{"formula": "gaseous Nb(OMe)", "case": "name: methoxoniobium", "xc": "binary-encounter-Bethe (BEB) theory on Hartree-Fock orbitals with an ωB97M-V threshold", "remark": "not checked against measurements; Hartree-Fock's electronic state may differ from DFT's", "total electron-impact ionization cross section at 50 eV [Å²]": 10.1, "total electron-impact ionization cross section at 70 eV [Å²]": 10.4, "total electron-impact ionization cross section at 100 eV [Å²]": 9.96, "total electron-impact ionization cross section at 200 eV [Å²]": 7.87, "total electron-impact ionization cross section at 500 eV [Å²]": 4.64, "total electron-impact ionization cross section at 1000 eV [Å²]": 2.82}
{"formula": "reaction Co(CH2CHCH2)(CO)3(g) + AlH(CH3)2(g) → CoAl(s) + 5/2 C2H2(g) + 3 CO(g) + 7/2 H2(g)", "xc": "optB88-vdW//rev-vdW-DF2", "remark": "this method missed its lab check, putting depositions too far uphill", "electronic reaction energy [eV]": 7.40, "reaction free energy with each gas at 1 bar (200 °C) [eV]": 2.32, "reaction free energy with each gas at 1 bar (300 °C) [eV]": 1.43, "reaction free energy with each gas at 1 bar (400 °C) [eV]": 0.55}